Within r2SCAN+rVV10, Pb3Ir2Te3 (#148) is found to have an enthalpy of formation of -0.26 eV/atom.
KRh2P2 (#139) was studied in DFT (r2SCAN), where its enthalpy of formation equals -0.85 eV/atom.
NBrCl4 (#160) was studied in optB86b-vdW, where its enthalpy of formation equals 0.12 eV/atom.
Mn2SiO4 (#122) was studied in r2SCAN+U, where its enthalpy of formation equals -2.52 eV/atom. In experiments on Mn2SiO4 (olivine, Pnma), the formation enthalpy is -1728.1 kJ/mol (298.15 K).
Bi3O2Cl2F3 (#2) was studied in r2SCAN+rVV10, where its enthalpy of formation equals -1.92 eV/atom.
Within r2SCAN+rVV10, BaCuP (P213) is found to have an enthalpy of formation of -0.88 eV/atom.
Within DFT (r2SCAN), Ba3MgPa2O9 (Cm) is found to have an enthalpy of formation of -3.48 eV/atom.
Within DFT (r2SCAN), SrAgO2 (Cmcm) is found to have an enthalpy of formation of -1.59 eV/atom.
CsTiO2 (#1) was studied in hybrid DFT (HSE06), where its enthalpy of formation equals -2.40 eV/atom.
Within DFT (r2SCAN), Na2ZrGe2O7 (#15) is found to have an enthalpy of formation of -2.38 eV/atom.
GdNiIn (#189) was studied in DFT (r2SCAN), where its enthalpy of formation equals -0.51 eV/atom.
CrSCl (#216) was studied in r2SCAN+rVV10, where its enthalpy of formation equals -1.27 eV/atom.
Li3VO4 (#13) was studied in DFT (PBE), where its enthalpy of formation equals -2.28 eV/atom.
BaCu13 (Fm-3c) was studied in r2SCAN+rVV10, where its enthalpy of formation equals 0.00 eV/atom.
La3ThPSe5 (#11) was studied in r2SCAN+rVV10, where its enthalpy of formation equals -2.19 eV/atom.
Within DFT (PBE), Y3Ni (#62) is found to have an enthalpy of formation of -0.25 eV/atom.